Simulation summary

With r2SCAN+rVV10, we obtain for the etch step *WF4 + *F → WF5(g) (the W is an adatom, and takes F from the terrace) on W(110) with 0.9×10¹⁴ cm⁻² F adsorbed on the terrace (1.13 nm² cell) (remark: not checked against measurements; a higher saddle may lie on the way; the open-shell product is less sure) an overall barrier (largest rise from any state to a later one, desorption included) of 4.92 eV.
Calculations on the recoil ejection of N from the surface of rearranged form of bare β-Si3N4(0001) (kick 50° from the outward normal at a random open azimuth to the N atom, which has 2 N-Si bonds to the surface and is outermost, 1.50 nm² cell at 0 K, one trajectory after a recoil of 10.76 eV) with r2SCAN molecular dynamics yield a rise of the N (at 6.85 fs) of 0.52 Å, a rise of the N (at 15.08 fs) of 1.01 Å, a rise of the N (at 28.74 fs) of 1.50 Å and a rise of the N (at 53.35 fs) of 2.03 Å.